r²SCAN gives glassy Si0.62Ti0.22Ca0.16O1.84 (remark: a learned potential made the glass) a total dielectric constant (electronic + ionic) of 8.22.
r²SCAN predicts that glassy Se-Ge (30 at.% Ge, balance Se) (remark: a learned potential made the glass) has a total dielectric constant (electronic + ionic) of 7.64.